First-principles data

| compound | symmetry | system | theory | remark | result |
|---|---|---|---|---|---|
| wurtzite GaN | P63mc | interstitial Rh, net spin 0 μB at charge +3 and 1 μB at charge +2 | DD-r²SCAN | such barriers missed their lab check, and real ones can be far lower | ΔEb for e⁻ capture (Marcus), initial charge state +3 0.93 eV; classical barrier to hole trapping by the defect in charge state +2, from configuration-coordinate curves 0.03 eV; Marcus barrier for hole capture in charge state +2 0.02 eV |
| β-Si₃N₄ | - | Si_N center, N site in a shell of 3 Si, mean radius 1.73 Å, charge states +1 and 0 with net moments of 0 μB and 1 μB respectively | HISS | one charge is never the lowest (negative U); other motions may carry the capture; such barriers missed their lab check, and real ones can be far lower | Marcus barrier for hole capture in charge state 0 1.29 eV |
| MgO | Fm-3m | P on O's site, net spin 1 μB at charge +2 and 2 μB at charge +1 | DD-r²SCAN | one charge is never the lowest (negative U); a lower electronic state was found; one vibration describes it poorly; other motions may carry the capture; such barriers missed their lab check, and real ones can be far lower | Marcus barrier for hole capture in charge state +1 0.00 eV |
| monoclinic HfO2 | P21/c | Cu on Hf's site, net spin 2 μB at charge -1 and 1 μB at charge -2, in a metastable form at charge -2 | r2SCAN | the spin is unsure; such barriers missed their lab check, and real ones can be far lower | ΔEb for e⁻ capture (Marcus), initial charge state -1 1.47 eV |
| β-Ga2O3 | C2/m | Ag on Ga's site, on the Ga site with 6 O neighbours at a mean 2.00 Å, net spin 1 μB at charge +1 and 2 μB at charge 0 | HISS | the host also self-traps holes; such barriers missed their lab check, and real ones can be far lower | Marcus barrier for hole capture in charge state 0 0.02 eV |
| diamond cubic Si | Fd3̄m, cubic | (Zn_Si + Va_Si) complex, total magnetic moment 1 μB for q = -1 and 2 μB for q = -2, metastable configuration at q = -2 | HISS | it has rearranged away from the named sites; the spin is unsure; other motions may carry the capture; the carrier changes its orbital on the way; one vibration describes it poorly; such barriers missed their lab check, and real ones can be far lower | Marcus barrier for hole capture in charge state -2 1.36 eV |
| hexagonal La₂O₃ | P3̄m1, trigonal | Mn_La center, total magnetization (μB): 2 for q = +2, 3 for q = +1 | r2SCAN | one charge is never the lowest (negative U); such barriers missed their lab check, and real ones can be far lower | ΔEb for e⁻ capture (Marcus), initial charge state +2 0.54 eV |
| HfZrO4 | Pc | Pt on Hf's site, net spin 1 μB at charge -3 and 0 μB at charge -4 | DD-r²SCAN | it has rearranged away from the named sites; one charge is never the lowest (negative U); one vibration describes it poorly; other motions may carry the capture; such barriers missed their lab check, and real ones can be far lower | ΔEb for e⁻ capture (Marcus), initial charge state -3 0.06 eV |
| low quartz (SiO₂) | - | (B_Si + Va_O) complex, total magnetic moment 0 μB for q = +1 and 1 μB for q = 0, metastable configuration at q = +1 | r2SCAN | other motions may carry the capture; the carrier changes its orbital on the way; one vibration describes it poorly; such barriers missed their lab check, and real ones can be far lower | ΔEb for e⁻ capture (Marcus), initial charge state +1 0.21 eV |
| α-Al₂O₃ | R3̄c, rhombohedral | Ruᵢ center, total magnetization (μB): 0 for q = +2, 1 for q = +1 | r2SCAN | such barriers missed their lab check, and real ones can be far lower | ΔEb for e⁻ capture (Marcus), initial charge state +2 0.12 eV; classical barrier to hole trapping by the defect in charge state +1, from configuration-coordinate curves 1.50 eV; Marcus barrier for hole capture in charge state +1 1.25 eV |
| wurtzite AlN | - | Va_Al center, total magnetization (μB): 3 for q = 0, 2 for q = -1 | DD-r²SCAN | such barriers missed their lab check, and real ones can be far lower | Marcus barrier for hole capture in charge state -1 1.14 eV |
| InGaZnO4 | P2/m | vacancy of In, with its cations ordered, on the In site with 6 O neighbours at a mean 2.19 Å, net spin 2 μB at charge -1 and 1 μB at charge -2 | DD-r²SCAN | one charge is never the lowest (negative U); such barriers missed their lab check, and real ones can be far lower | ΔEb for e⁻ capture (Marcus), initial charge state -1 0.15 eV; Marcus barrier for hole capture in charge state -2 0.11 eV |
| 4H-SiC | - | Feᵢ center, total magnetization (μB): 2 for q = 0, 1 for q = -1 | r2SCAN | such barriers missed their lab check, and real ones can be far lower | ΔEb for e⁻ capture (Marcus), initial charge state 0 0.03 eV; Marcus barrier for hole capture in charge state -1 1.73 eV |
| bixbyite In₂O₃ | - | Li_In center, In site in a shell of 6 O, mean radius 2.19 Å, charge states +1 and 0 with net moments of 1 μB and 0 μB respectively | HISS | the same atoms are lower as another defect; the carrier changes its orbital on the way; the host also self-traps holes; such barriers missed their lab check, and real ones can be far lower | Marcus barrier for hole capture in charge state 0 0.00 eV |
| zinc-blende SiGe | - | Pd_Si center, alloy with ordered site occupancy, spin-only moment 1 μ_B at charge state +1, 0 μ_B at charge state 0 | r2SCAN | the same atoms are lower as another defect; the spin is unsure; such barriers missed their lab check, and real ones can be far lower | Marcus barrier for hole capture in charge state 0 0.01 eV |
| zinc-blende GaAs | - | Irᵢ center, total magnetic moment 2 μB for q = +1 and 1 μB for q = 0, metastable configuration at q = +1 | HISS | the spin is unsure; other motions may carry the capture; such barriers missed their lab check, and real ones can be far lower | ΔEb for e⁻ capture (Marcus), initial charge state +1 0.59 eV |
| diamond-cubic Ge | - | Ag_Ge center, total magnetization (μB): 2 for q = -1, 1 for q = -2 | HSE06 | the spin is unsure; such barriers missed their lab check, and real ones can be far lower | ΔEb for e⁻ capture (Marcus), initial charge state -1 0.11 eV |